Calculated properties

[r²SCAN and r²SCAN+rVV10] selenium dioxide [P212121, No. 19]: refractive index for light polarized along the a axis = 2.073, n_b = 1.824, refractive index for polarisation parallel to the c-axis = 2.113; vs experiment: SeO2 (P42/mbc): refractive index 1.76 (at 589 nm, in the basal plane), refractive index 1.76 (at 589 nm)
[r²SCAN] AgErTe2 [P-421m, No. 113]: refractive index n_⊥ for polarisation normal to c = 3.189, refractive index for polarisation parallel to the c-axis = 3.055
[r²SCAN] GaCdAsS [R3m, No. 160]: refractive index n_⊥ for polarisation normal to c = 2.957, refractive index for polarisation parallel to the c-axis = 2.798
[r²SCAN] GaPOS3 [P1, No. 1]: refractive index with the optical electric field at polar angle 52° from the z-axis and azimuthal angle 171° from the x-axis = 1.941, refractive index with the optical electric field at polar angle 71° from the z-axis and azimuthal angle 65° from the x-axis = 2.140, refractive index with the optical electric field at polar angle 44° from the z-axis and azimuthal angle −45° from the x-axis = 2.211
[r²SCAN] Ca3P4 [Fdd2, No. 43]: refractive index for light polarized along the a axis = 3.339, n_b = 3.004, refractive index for polarisation parallel to the c-axis = 2.904
[r²SCAN and r²SCAN+rVV10] ordered SiSe1.5S0.5 [Cm, No. 8]: refractive index with the optical electric field at polar angle 8° from the z-axis and azimuthal angle 180° from the x-axis = 1.944, refractive index with the optical electric field at polar angle 82° from the z-axis and azimuthal angle 0° from the x-axis = 2.046, n_b = 2.383
[r²SCAN] BaCu2HfS4 [I222]: refractive index for light polarized along the a axis = 2.497, n_b = 2.366, refractive index for polarisation parallel to the c-axis = 2.416
[r²SCAN] La4Bi2O9 [P1]: refractive index with the optical electric field at polar angle 37° from the z-axis and azimuthal angle 159° from the x-axis = 1.960, refractive index with the optical electric field at polar angle 57° from the z-axis and azimuthal angle −51° from the x-axis = 2.019, refractive index with the optical electric field at polar angle 75° from the z-axis and azimuthal angle 48° from the x-axis = 2.077
[r²SCAN] MgAl2O4 [P3m1]: refractive index n_⊥ for polarisation normal to c = 1.708, refractive index for polarisation parallel to the c-axis = 1.706; vs experiment: MgAl2O4 (spinel, Fd-3m): refractive index 1.723 (at 589 nm, approximate value), refractive index 1.718 (at 589 nm, red gem spinel)
[r²SCAN] uranium oxytetrafluoride [R3m, No. 160]: refractive index n_⊥ for polarisation normal to c = 1.616, refractive index for polarisation parallel to the c-axis = 1.579
[r²SCAN] 8H-silicon carbide: refractive index n_⊥ for polarisation normal to c = 2.557, refractive index for polarisation parallel to the c-axis = 2.588; vs experiment: SiC (6H, P63mc): refractive index 2.55 (in the basal plane, 300 K, infrared), refractive index 2.68 (at 620 nm, along c, 293 K)
[r²SCAN] GaIr2Ta2Sb [I-42d, No. 122]: refractive index n_⊥ for polarisation normal to c = 4.111, refractive index for polarisation parallel to the c-axis = 4.102
[r²SCAN and r²SCAN+rVV10] VAg3Se2S2 [Cmm2, No. 35]: refractive index for light polarized along the a axis = 2.408, n_b = 2.467, refractive index for polarisation parallel to the c-axis = 2.414
[r²SCAN] Mg2ZnSe2S [Cmc21]: refractive index for light polarized along the a axis = 2.148, n_b = 2.138, refractive index for polarisation parallel to the c-axis = 2.164
[r²SCAN] cesium triborate [P212121, No. 19]: refractive index for light polarized along the a axis = 1.557, n_b = 1.586, refractive index for polarisation parallel to the c-axis = 1.543
[r²SCAN] chalcopyrite SnMgAs2: refractive index n_⊥ for polarisation normal to c = 3.069, refractive index for polarisation parallel to the c-axis = 3.188
[r²SCAN] Zn2CdMg2S5 [I-4m2, No. 119]: refractive index n_⊥ for polarisation normal to c = 2.173, refractive index for polarisation parallel to the c-axis = 2.155
[r²SCAN and r²SCAN+rVV10] Ba5As2O2 [Ima2, No. 46]: refractive index for light polarized along the a axis = 2.531, n_b = 2.599, refractive index for polarisation parallel to the c-axis = 2.552
[r²SCAN and r²SCAN+rVV10] C2H4AgN5O5 [Cc, No. 9]: n_b = 1.628, refractive index with the optical electric field at polar angle 9° from the z-axis and azimuthal angle 0° from the x-axis = 1.665, refractive index with the optical electric field at polar angle 81° from the z-axis and azimuthal angle 180° from the x-axis = 1.791
[r²SCAN and r²SCAN+rVV10] InBa2AsS5 [Cmc21, No. 36]: refractive index for light polarized along the a axis = 2.833, n_b = 2.402, refractive index for polarisation parallel to the c-axis = 2.447
[r²SCAN] chalcopyrite silver gallium selenide: refractive index n_⊥ for polarisation normal to c = 2.793, refractive index for polarisation parallel to the c-axis = 2.763; vs experiment: refractive index 2.5939 (single crystal, at 10000 nm, in the basal plane), refractive index 2.56 (chalcopyrite, single crystal, at 10600 nm, along c)
[r²SCAN] BaZn(BO3)F [P-6]: refractive index n_⊥ for polarisation normal to c = 1.718, refractive index for polarisation parallel to the c-axis = 1.673
[r²SCAN] TlMgAsO4·6H2O [Pmn21, No. 31]: refractive index for light polarized along the a axis = 1.617, n_b = 1.624, refractive index for polarisation parallel to the c-axis = 1.626
[r²SCAN] Al4Sc2Sr6O15 [C2, No. 5]: refractive index with the optical electric field at polar angle 22° from the z-axis and azimuthal angle 0° from the x-axis = 1.834, n_b = 1.834, refractive index with the optical electric field at polar angle 68° from the z-axis and azimuthal angle 180° from the x-axis = 1.847